Computed values

r2SCAN gives Fe0.71B0.19P0.1 amorphous alloy (remark: a learned potential made the glass) a harmonic specific heat at 500 K of 0.522 J/(g K) and a harmonic specific heat at 600 K of 0.531 J/(g K).
r²SCAN+rVV10 predicts that a-Hf0.7Al0.22Zr0.08O1.89 (remark: a learned potential made the glass) has a harmonic specific heat at 500 K of 0.378 J/(g K) and a harmonic specific heat at 600 K of 0.392 J/(g K).